Simulation summary

DFT (r2SCAN) gives ZrTe4 [P2_1/m] an incompressibility of 15 GPa.
DFT (r2SCAN) predicts that Cu13Al3 [Amm2] has an incompressibility of 152 GPa.
DFT (r2SCAN) predicts that CaCd2Sb2 [P-3m1] has an incompressibility of 44 GPa.
DFT (r2SCAN) gives CsGdZnO3 [Cmcm] an incompressibility of 54 GPa.
DFT (r2SCAN) gives YZr2Sn [Cmcm] an incompressibility of 79 GPa.
r²SCAN+rVV10 predicts that Al2Ge2O7 [C2/c] has an incompressibility of 121 GPa.
DFT (r2SCAN) gives As2S2O9 [P21/c] an incompressibility of 11 GPa.
r²SCAN+rVV10 predicts that Al4SbAs3 [P-43m] has an incompressibility of 71 GPa.